Formula, Space group, Case, Method, Remark, Result
Cs2NiP2S6, P2_1/c, "Rb-for-Cs substitution (Rb_Cs), site fraction 1/8", r²SCAN+rVV10, -, total magnetic moment per cell 8 Bohr magnetons; largest atomic spin magnetic moment 1.454 Bohr magnetons
Cd4Pt4Si3Ge, Pm, -, PET-OMAD-S (machine-learned potential), doubtful: it relaxed to a cell whose proportions differ from the given one's by over 8%, GH 28.76 GPa; VRH Young's modulus 80.41 GPa; Γ-point frequency of the computational cell's topmost phonon branch 330.9 cm^-1; enthalpy of mixing ΔH_mix from the Pnma end members CdPtSi and CdPtGe 0.406 meV per atom; isotropic Poisson ratio (VRH) 0.398; vL (polycrystal) 3.847 km/s
RbSrSb, P4/nmm, "(100) surface, 14.0 Å film", DFT (LDA), doubtful: it includes the strain energy of another functional's geometry, surface energy σ 0.41 J/m²
Sr2MnRh4Sb3, P-4m2, -, MACE-MPA-0 (machine-learned potential), not the ground state, elastic tensor component C44 36.78 GPa; isotropic Poisson ratio (VRH) 0.339
Ti2WAl, P4/mmm, "(1 1 0) surface plane, d_slab = 9.1 Å", DFT-PBEsol, -, surface energy σ 2.43 J/m²
Hg6S2Se3Te, P-4m2, "neutral Hg vacancy (site 2 of 3), 24-atom cell, from the pure elements", DFT-PBEsol, -, defect formation energy 1.02 eV
SrAgAl2Si, Imm2, -, PET-MAD-S 1.6 (machine-learned potential), without LO-TO splitting, ω_max(Γ) 372 cm^-1
MgNiO3, Pnma, "(1 0 0) surface plane, d_slab = 10.2 Å", HSEsol, doubtful: this k-mesh is coarse for a metal, E_vac − E_CBM 6.37 eV